First-principles data

Formula; Symmetry; Case; Method; Remark; Result; lab value
Sr2ZnS3; Pnma; -; DFT-PBE; -; volume 24.0 Å³/atom; -
TaRu3; Pm-3m; (111) surface, 4.5 Å film; DFT-PBE; doubtful: it includes the strain energy of another functional's geometry; surface energy 2.27 J/m2; -
In₂GaAs₂Sb; P3m1; Zn_{Ga}, substituted fraction x = 1/4; DFT-PBEsol; -; substitution energy 0.19 eV; -
YFe2B2; I4/mmm; -; DFT-PBE; -; "density of states within about 0.2 eV of the Fermi level 0.731 states/eV per atom; spin polarisation near the Fermi level -44.51 %; largest spin moment on one atom 0.726 μB"; -
ordered SnS₁.₅Se₀.₅; P3m1; Bi_{Se}, substituted fraction x = 1/4; PBE+D3(BJ); -; "lattice constant a 3.686 Å; lattice constant c 12.02 Å; mean distance from the doped site to its 3 nearest neighbours 3.067 Å; change in volume per atom 1.190 %"; -
ordered TaAs₀.₅P₀.₅ (010) surface; Imm2; d_slab = 6.8 Å; DFT-PBEsol; -; work function 4.63 eV; -
magnesium oxide (MgO); Fm3̄m; (110)-oriented surface, d_slab = 6.0 Å; revTPSS; -; ionization potential 4.70 eV; MgO (Fm-3m): ionisation energy 6.7 eV (MIES)
Ru4GeSi; Pmn21; -; MACE-MPA-0 (machine-learned potential); -; "shear modulus (Hill average) 97.83 GPa; Young's modulus (Hill average) 263.8 GPa; highest zone-centre vibration of the computed cell 324.9 cm⁻¹"; -